[optB88-vdW] iron trigallide (FeGa3) in P4_2/mnm, No. 136, Mn incorporated on the Fe sublattice, substitution level 1/8 (remark: doubtful: it includes the strain energy of another functional's geometry): substitutional energy = 0.51 eV
[vdW-DF-cx] Ba2Au4Ga3Sb in C222, Ca substituting for Ba, 1 in 6 (remark: doubtful: it includes the strain energy of another functional's geometry): substitutional energy = 0.60 eV
[HSE] Zr4NiCu in I422, No. 97, Hf incorporated on the Zr sublattice, substitution level 1/16 (remark: doubtful: the cells may differ in a second way, such as a distortion that only some of them made, so their differences needn't come from the stated change): substitutional energy = -0.04 eV
[MACE-MPA-0 (machine-learned potential)] sodium yttrium pyrophosphate (NaYP2O7) in P2_1, No. 4, Ge incorporated on the P sublattice (site 1 of 2), substitution level 1/8: substitutional energy = 3.90 eV
[optB88-vdW] Ba2Ga3Sn5 in C222, Pb substituting for Sn (site 1 of 4), 1 in 15 (remark: doubtful: it includes the strain energy of another functional's geometry): substitutional energy = 0.17 eV
[DFT-LDA] NbNiAl2 in P4/mmm, No. 123, Si incorporated on the Al sublattice, substitution level 1/16 (remark: doubtful: it includes the strain energy of another functional's geometry): substitutional energy = 0.07 eV
[HSE] KTlTe5 in Cm, No. 8, Pb incorporated on the Tl sublattice, substitution level 1/4: substitutional energy = 0.23 eV
[r2SCAN+rVV10] Ti3IrO in I4/mcm, No. 140, Fe incorporated on the Ir sublattice, substitution level 1/8: substitutional energy = 2.24 eV
[r2SCAN+rVV10] MgCuVO4 in Cmcm, No. 63, P incorporated on the O sublattice (4-fold site), substitution level 1/16: substitutional energy = 5.43 eV
[GGA-PBEsol] TiCoNiZn in F-43m, No. 216, Ir incorporated on the Co sublattice, substitution level 1/8: substitutional energy = -0.56 eV
[r2SCAN+rVV10] CsSiTe3 in Cc, No. 9, P incorporated on the Si sublattice (site 1 of 2), substitution level 1/8 (remark: doubtful: it includes the strain energy of another functional's geometry): substitutional energy = 1.33 eV
[DFT-LDA] RhNiCu6 in P4/mmm, No. 123, Ag incorporated on the Cu sublattice (next to 8 Cu and 4 Rh), substitution level 1/24 (remark: doubtful: it includes the strain energy of another functional's geometry): substitutional energy = 0.66 eV